DFT results

Crystal	Space group	System	Theory	Remark	Specific surface energy [J/m²]	measured
L12 Ag3In	-	(111) facet, film 7.3 angstroms in thickness	PET-OMAD-S (machine-learned potential)	-	0.80	-
Cu3Al4	C2/m, monoclinic	(100) facet, film 17.4 angstroms in thickness	MACE-MPA-0 (machine-learned potential)	-	0.95	-
MgZn2Te3	P3m1	(11-20) surface, 6.5 Å film	PET-MAD-S 1.6 (machine-learned potential)	-	0.38	-
Ru	-	(0001) facet, film 8.5 angstroms in thickness	DFT (r2SCAN)	doubtful: it includes the strain energy of another functional's geometry	2.79	-
low cristobalite (SiO2)	-	(001) facet, film 5.3 angstroms in thickness	SevenNet-0 (machine-learned potential)	-	1.91	SiO2 (phase not stated): mean surface energy = 0.2577 J/m² (powder, filler surface in air, sum of dispersion and polar components, gravimetric wetting measurement)
Ga2CS	R3m, rhombohedral	(11-20) facet, film 7.0 angstroms in thickness	PET-OMAD-S (machine-learned potential)	-	1.04	-
Ag2ClBr	R-3m	(11-20) surface, 6.1 Å film	DFT-PBE	-	0.28	-
SnS	Pnma, orthorhombic	(010) facet, film 6.0 angstroms in thickness	PET-MAD-S 1.6 (machine-learned potential)	-	0.52	-
AlN	-	(10-10) facet, film 13.6 angstroms in thickness	r2SCAN+D3(BJ)	doubtful: it includes the strain energy of another functional's geometry	2.69	-
Cs2GeCl6	Fm-3m, cubic	(111) facet, film 17.7 angstroms in thickness	PET-OMat-S (machine-learned potential)	-	0.05	-
cubic ScN	-	(001) facet, film 20.3 angstroms in thickness	DFT-PBE	-	1.18	-
orthorhombic OsB2	-	(100) facet, film 4.3 angstroms in thickness	DFT-PBE	doubtful: it includes the strain energy of another functional's geometry	2.83	-